Simulation summary

Formula & System & Method & Remark & Result \\
\hline
zinc-blende Si₀.₅Ge₀.₅ & P_Ge-Sb_Si complex, an ordered alloy, charge 0, atom: P with 3 Si at 2.26 to 2.27 Å, part of the defect & PBEsol ΔSCF on r2SCAN geometries & such values missed their lab check, which had only other elements; one k-point can split like atoms by about 0.3 eV & ΔEB(P 2p) relative to P_Ge (q = +1) -1.51 eV \\
Al1 N1 & point defect P_N, charge +4, atom: P with 2 N at 1.76 to 1.88 Å and 4 Al at 2.16 to 2.57 Å, part of the defect & HSE06 ΔSCF on r2SCAN geometries & such values missed their lab check, which had only other elements; metastable, as the same atoms form a lower defect; an unsure alignment & ΔEB(P 2p) relative to P_Al (q = +2) -1.90 eV \\